DFT results

When the reaction O-H* + Ir(acac)3 → O-Ir(acac)2* + Hacac (Ir(acac)3 = tris(acetylacetonato)iridium) at a full inhibitor layer of (dimethylamino)trimethylsilane (bound by SiMe3(NMe2) + H* → SiC3H9* + C2H7N; 2.8 per nm²) on a-SiO2 slab with 4.1 surface OH per nm² (lateral cell area: 1.45 nm²) is calculated with HSE06-D3(BJ)//r2SCAN+rVV10 (remark: not checked against measurements; from a constrained structure, not a true saddle; one patch of a glass that a learned potential made; the slab has a lower form), the saddle-point energy relative to the isolated reactants is 4.02 eV.